{"formula": "BeMg2Zn2Te5", "sg": "R3m", "xc": "r2SCAN meta-GGA", "density [g/cc]": 4.675, "avg. NN distance rNN [Å]": 2.628, "unit-cell parameter a [Å]": 4.343, "average of the 4 shortest interatomic distances from the Mg site [Å]": 2.748}